DFT results

| compound | symmetry | method | result |
|---|---|---|---|
| Sc4Zn3Al | R-3m | r2SCAN meta-GGA | mean Bader charge (Sc) 1.41 e; mean Bader charge (Zn) -1.41 e; mean Bader charge (Al) -1.41 e |
| BaPdV₂O₈ | No. 147 | r2SCAN meta-GGA | mean Bader charge (Ba) 1.69 e; mean Bader charge (Pd) 1.65 e; mean Bader charge (V) 2.24 e; mean Bader charge (O) -0.98 e |
| Y₂TaRu₅B₂ | No. 127 | r2SCAN meta-GGA | mean Bader charge (Y) 1.62 e; mean Bader charge (Ta) 1.15 e; mean Bader charge (Ru) -0.73 e; mean Bader charge (B) -0.38 e |
| Mg₃IrZn₈ | No. 160 | r2SCAN meta-GGA | mean Bader charge (Mg) 1.58 e; mean Bader charge (Ir) -1.44 e; mean Bader charge (Zn) -0.41 e |
| RbScSnBr₆ | No. 149 | r2SCAN+rVV10 | mean Bader charge (Rb) 0.86 e; mean Bader charge (Sc) 1.93 e; mean Bader charge (Sn) 1.22 e; mean Bader charge (Br) -0.67 e |
| Rb₂BiCo₃F₁₂ | No. 12 | r2SCAN+U | mean Bader charge (Rb) 0.94 e; mean Bader charge (Bi) 2.25 e; mean Bader charge (Co) 1.70 e; mean Bader charge (F) -0.77 e |
| V₄W₂C₃As₃ | No. 15 | r2SCAN meta-GGA | mean Bader charge (V) 1.34 e; mean Bader charge (W) 1.28 e; mean Bader charge (C) -1.73 e; mean Bader charge (As) -0.91 e |
| YMgNi | No. 51 | r2SCAN meta-GGA | mean Bader charge (Y) 1.46 e; mean Bader charge (Mg) 1.05 e; mean Bader charge (Ni) -2.51 e |
| Ca₃Zn₃Al | No. 63 | r2SCAN meta-GGA | mean Bader charge (Ca) 1.32 e; mean Bader charge (Zn) -1.23 e; mean Bader charge (Al) -0.25 e |
| SrZnMn(PO4)2 | P-1 | r2SCAN+U | mean Bader charge (Sr) 1.72 e; mean Bader charge (Zn) 1.40 e; mean Bader charge (Mn) 1.58 e; mean Bader charge (P) 3.86 e; mean Bader charge (O) -1.55 e |
| K₃Np₂O₅F₂ | No. 63 | r2SCAN+U | mean Bader charge (K) 0.87 e; mean Bader charge (Np) 2.63 e; mean Bader charge (O) -1.24 e; mean Bader charge (F) -0.83 e |
| C18H38FeN14Ni | P-1 | r2SCAN+rVV10 | mean Bader charge (Ni) 1.14 e; mean Bader charge (Fe) 1.04 e; mean Bader charge (C) 0.49 e; mean Bader charge (N) -1.31 e; mean Bader charge (H) 0.20 e |
| Ag₂ZnGa₈ | No. 12 | r2SCAN meta-GGA | mean Bader charge (Ag) -0.27 e; mean Bader charge (Zn) 0.14 e; mean Bader charge (Ga) 0.05 e |
| Sc₅Sb₃N | No. 193 | r2SCAN meta-GGA | mean Bader charge (Sc) 1.47 e; mean Bader charge (Sb) -1.82 e; mean Bader charge (N) -1.90 e |
| Sr₂In | No. 62 | r2SCAN meta-GGA | mean Bader charge (Sr) 1.20 e; mean Bader charge (In) -2.40 e |
| SrLa₄Mg₅ | No. 123 | r2SCAN meta-GGA | mean Bader charge (Sr) 1.13 e; mean Bader charge (La) 0.64 e; mean Bader charge (Mg) -0.74 e |